TlRuO₃ (R3̄), transition: Néel by r2SCAN fit to orders -> mean-field Néel temperature T_N from energy mapping 1070 K, Curie–Weiss temperature Θ_CW from exchange parameters fitted to magnetic orderings -1129 K
La₄CuMn₃P₃O₄Te (P4/nmm), transition: Néel by r2SCAN fit to orders -> mean-field Néel temperature T_N from energy mapping 1578 K, Curie–Weiss temperature Θ_CW from exchange parameters fitted to magnetic orderings -2613 K